Within HSE06 on r2SCAN geometries, an O atom (neighbours In at 2.03 Å (which has 6 O), In at 2.04 Å (5 O), In at 2.07 Å (5 O); 2.66 Å from the defect) at interstitial H (charge -1; as H on metal; nearest metals In at 1.8 Å, In at 2.1 Å, Zn at 2.9 Å, In at 3.4 Å and In at 3.5 Å) in amorphous InGaZnO$_{4}$ with a low mass density of 5.53 g cm⁻³ (remark: such values missed their lab check; a learned potential made the glass; usually not the lowest form at this charge) is found to have a quadrupole coupling C_Q of ¹⁷O of 5.36 MHz and a field-gradient asymmetry η of 0.39.